First-principles data

Calculations on the reaction Sb(CH3)3(g) → Sb(CH3)2* + CH3* (dissociative adsorption; Sb(CH3)2 goes to the Ga atom and CH3 to the As atom) at two bonded surface atoms (bare Ga and bare As) on clean GaAs(111)A-2×2 (1.66 nm² cell) with r²SCAN+rVV10 (remark: a structure isn't fully relaxed) yield a TS distance between the Sb and Ga atoms that become bonded of 2.62 Å, a TS distance between the C and As atoms that become bonded of 2.81 Å, a TS bond length of the Sb–C bond that is cleaved of 3.09 Å and a lower-bound estimate of the transition structure's imaginary frequency of 308 cm^-1.